r²SCAN gives Zn3MnS4 [P-43m] a largest on-site spin moment (sphere-integrated) of 4.18 μB. r²SCAN gives Ca1 K1 O9 P3 [Pnma] a conduction-band effective mass along b of 0.56 m_e, an electron effective mass along c of 0.58 m_e and an electron effective mass along a of 0.62 m_e.